DFT results

| Formula | System | Method | Remark | Result |
|---|---|---|---|---|
| amorphous SiO₂ with 4.1 OH/nm² | reaction O-H* + Ru(acac)3 → O-Ru(acac)2* + Hacac (Ru(acac)3 = tris(acetylacetonato)ruthenium) at a full inhibitor layer of bis(dimethylamino)dimethylsilane (bound by SiMe2(NMe2)2 + H* → SiC4H12N* + C2H7N; 2.1 per nm²), 1.45 nm² supercell, gas pressure 10 Pa | transition-state theory on rev-vdW-DF2//r2SCAN+rVV10 | not checked against measurements; crowded by its periodic images; one patch of a glass that a learned potential made; the slab has a lower form; with estimated vibrations | Arrhenius activation energy of the reaction from the adsorbed state (250 °C) 3.38 eV; log10 of the rate constant of the reaction from the adsorbed state in s⁻¹ (250 °C) -22.1 |
| baddeleyite-type HfO₂ | interstitial W, charge -3, spin 1/2, about C1 symmetry, nucleus: O with 4 Hf at 2.18 to 2.29 Å and 1 W at 2.23 Å, 2.23 Å from the atom with the most spin | r2SCAN on HSE06 geometries | this charge is never the stable one | quadrupole coupling eQVzz/h of ¹⁷O -1.75 MHz; net spin on the atom (in its Voronoi cell) 0.029 electrons |